Calculated properties

crystal & space group & system & theory & remark & result \\
\hline
Si2CGe & P3m1 & (11-20) surface, 3.4 Å film & GGA-PBEsol & - & electron work function 4.53 eV \\
NbTaO5 & Pmn2_1, no. 31 & N substituting for O (NO) (next to 2 Ta), with 5% nitrogen & RPBE & - & net μ_spin per cell 1 μ_B; maximum site-projected spin moment 0.787 μ_B \\
HfGeSi4N8 & P1, no. 1 & - & GFN1-xTB (tight binding) & - & cell volume per atom 11.3 Å³ per atom \\
Zn3MgSi4N8 & P1, no. 1 & - & GGA-PBEsol & - & calculated density 4.460 g/cm^3; mean distance to the closest neighbouring atom 1.817 Å; unit cell dimension a 5.019 Å; unit-cell edge length b 5.246 Å; lattice parameter c 6.290 Å; mean Mg–neighbor distance (4 nearest neighbors) 2.070 Å \\
(100)-oriented HgCd4Te5 surface & I-4, no. 82 & 20.5 Å thick film & GGA-PBEsol & - & mean distance to the closest neighbouring atom 2.760 Å; vertical distance between the film's topmost and bottommost nuclei 20.00 Å; minimum distance between any two atoms 2.649 Å \\
(100)-oriented NbTiO4 surface & I-4m2, no. 119 & 3.9 Å thick film & GGA-PBE & - & mean distance to the closest neighbouring atom 1.882 Å; vertical distance between the film's topmost and bottommost nuclei 2.349 Å; minimum distance between any two atoms 1.800 Å \\
Al4Ir2Ru2Mo & P3m1, no. 156 & neutral vacancy on the Al sublattice (VAl) (next to 6 Al and 4 Ir), 36-atom supercell, referenced to the pure elements & MS2 & doubtful: it includes the strain energy of another functional's geometry & ΔE_f 1.51 eV \\
(110)-oriented TaZrSi4 surface & F222, no. 22 & 4.3 Å thick film & GGA-PBE & doubtful: it includes the strain energy of another functional's geometry & surface energy σ 1.81 J m⁻² \\
CsO3Cl & Pmn21 & (100) surface, 9.8 Å film & HSE06@PBE & - & EA 0.84 eV \\
Hf4CN3 & Pm-3m, no. 221 & Ti substituting for Hf (TiHf) (next to 6 N), 1-in-16 replacement & GGA-PBEsol & - & DOS within ~0.4 eV of E_F 0.288 states/eV per atom \\
SnSiO4 & P321 & - & GGA-PBE & - & cell volume per atom 19.9 Å³ per atom \\
Mo3WSe8 & P-6m2, no. 187 & Nb substituting for Mo (NbMo) (site 1 of 2), 1-in-9 replacement & GGA-PBEsol & doubtful & net μ_spin per cell 0.223 μ_B; maximum site-projected spin moment 0.063 μ_B \\